PET-OMat-S (machine-learned potential) run on Ge2Si (Pmn21), Ga substituting for Ge (next to 3 Ge and 1 Si), 1 in 16 finished: substitution energy = 0.3 eV
revPBE run on zinc-blende CuO, N_O, 12.5% N doping finished: mean density of states in a window of roughly ±0.4 eV centred on EF = 0.985 states/eV per atom
r2SCAN+rVV10 run on GdPt₂Sn (P6₃/mmc, #194), Al_Sn, 12.5% Al doping finished: mean density of states in a window of roughly ±0.4 eV centred on EF = 0.426 states/eV per atom, spin polarization ratio near the Fermi energy = -8.88 %, total magnetization of the cell = 57.51 μB, maximum local spin moment = 6.826 μB
PET-OMAD-S (machine-learned potential) run on AlB2-type HfB2 (P6/mmm), (11-20) surface, 9.4 Å film finished: specific surface energy = 3.4 J/m^2
PBEsol run on Bi₂Sb₂S₃Te₃, 2D sheet finished: IP = 5.4 eV
LDA run on Mo₃ReS₈ (Pmm2, #25), Br_S (site 1 of 4), 12.5% Br doping finished: mean density of states in a window of roughly ±0.4 eV centred on EF = 0.442 states/eV per atom
PBE run on CdZnNbVO7 (P1), Bi substituting for Cd, 1 in 4 finished: lattice constant a = 5.408 Å, lattice parameter b = 5.414 Å, cell length c = 5.934 Å, mean dopant–neighbour distance over the 6 closest atoms = 2.365 Å, relative change in volume per atom = 1.174 %
PET-MAD-S 1.6 (machine-learned potential) run on Ge7Si (P3m1), neutral F interstitial, 32-atom cell, Ge-rich finished: defect formation enthalpy ΔHf = -2.2 eV
PBEsol run on Ti2WSi5Ge (C2) finished: ΔHf = -0.6 eV per atom
PBEsol run on ordered Si₀.₅Ge₀.₅O₂(100) surface (Cmmm, #65), film thickness 9.2 Å (remark: doubtful: it includes the strain energy of another functional's geometry) finished: specific surface energy = 1.4 J/m^2
LDA run on GaS (R3̄m, #166), 2D sheet, 1-layer-thick film finished: IP = 6.3 eV [experiment: GaS (P63/mmc): ionisation energy = 6.5 eV]
PW91 run on In2BiTe3, (10-10) film, about 8 Å thick ({211} on the underlying cubic axes) (remark: doubtful) finished: mean density of states in a window of roughly ±0.2 eV centred on EF = 0.473 states/eV per atom
HSE06@PBE run on rock-salt AgCl(001) surface (Fm3̄m, #225), film thickness 14.0 Å finished: CBM depth below vacuum = 4.2 eV [experiment: AgCl (Fm-3m): electron affinity = 3 eV]
PBEsol run on CdMnSeTe (R3m, #160) (remark: not the ground state; doubtful: the gap is so narrow that the bands may be inverted) finished: CBM effective mass = 0.77 m₀
PBEsol run on MgAl2S4 (Pnma), neutral Mg vacancy, 28-atom cell (remark: doubtful: the moment doesn't fit the electron count, so bands are partly filled on this k-mesh) finished: total magnetization of the cell = 1.213 μB, maximum local spin moment = 0.200 μB
r2SCAN+D3(BJ) run on PdNb₂S₆ (C2/m, #12) finished: lattice constant a = 11.79 Å, lattice parameter b = 3.271 Å, cell length c = 9.927 Å, density = 4.656 g cm⁻³, mean NN distance = 2.397 Å, lattice angle β of the conventional cell = 115.5 deg